{"formula": "W3TaRh2", "sg": "Fmm2", "xc": "PBEsol+DMFT", "largest paramagnetic-state d-shell local moment at long times [Bohr magnetons]": 0.000, "maximum short-time (τ = 0) d-shell moment [Bohr magnetons]": 1.275, "mass enhancement m*/m": 1.015}
{"formula": "ordered Hg₀.₅Zn₀.₅S₀.₅Se₀.₅", "sg": "No. 160", "case": "under biaxial strain of -1.5% in the (0001) plane", "xc": "Stillinger-Weber (force field)", "energy relative to the unstrained structure [meV/atom]": 3.858, "direction-averaged in-plane stress σ_ip (positive for tension) [GPa]": -1.709}
{"formula": "TiCoIrSn", "sg": "No. 119", "xc": "GGA-PBEsol", "bulk modulus B [GPa]": 213}
{"formula": "ordered GaP₀.₂As₀.₈", "sg": "No. 119", "xc": "DFT-LDA", "direction-averaged hole mass m_h (harmonic mean) [mₑ]": 0.078}
{"formula": "YNiCuZn", "sg": "No. 160", "xc": "PET-OMat-S (machine-learned potential)", "lowest ω_opt(Γ) (< 0 if imaginary) [cm-1]": 93.39}
{"formula": "MgLuNO", "sg": "P4/mmm", "xc": "GGA-PBEsol", "remark": "without LO-TO splitting", "highest Γ-point phonon frequency [cm-1]": 523}
{"formula": "VCr₃Ru₄", "sg": "No. 229", "xc": "PET-OMat-S (machine-learned potential)", "atomic volume [Å³ per atom]": 13}
{"formula": "PtAu₂Zn₃", "sg": "No. 123", "xc": "GGA-PBEsol", "lowest ω_opt(Γ) (< 0 if imaginary) [cm-1]": 49.38}
{"formula": "Ba₂MgSe₃", "sg": "No. 71", "xc": "HSE", "onset of the high-absorption region (α ≥ 10/μm) [eV]": 3.559, "optical reflectivity at a wavelength of 589 nm [%]": 17.23, "refractive index n (λ = 589 nm)": 2.419, "extinction coefficient k at 589 nm": 0.000, "refractive index n (λ = 193 nm)": 2.690, "extinction coefficient k at 193 nm": 1.562}
{"formula": "ordered BiOCl₀.₅I₀.₅", "sg": "No. 99", "xc": "GGA-PBEsol", "mean long-wavelength refractive index": 2.656, "optical birefringence (extraordinary minus ordinary)": -0.425}
{"formula": "MgBeCd₄Se₂Te₄", "sg": "No. 5", "case": "uniaxial strain ε = +2% along [010]", "xc": "GGA-PBEsol", "remark": "doubtful", "static k value": 11}
{"formula": "SnPbGe₂Te₆", "sg": "No. 149", "case": "under biaxial strain of -1% in the (0001) plane", "xc": "r2SCAN+rVV10", "lowest ω_opt(Γ) (< 0 if imaginary) [cm-1]": 26.68}